Calculated properties

PBEsol gives a Zr_{Hf} center (next to 1 C and 5 N) in CHf₂N₄Ti₃ (space group I4mm) (with 25% zirconium) a density of states within about 0.4 eV of the Fermi energy of 0.352 states/eV per atom.
r²SCAN gives a KRhSe₂(112̄0) slab (space group P3̄m1) (9.6 Å slab) an ionisation energy of 3.74 eV.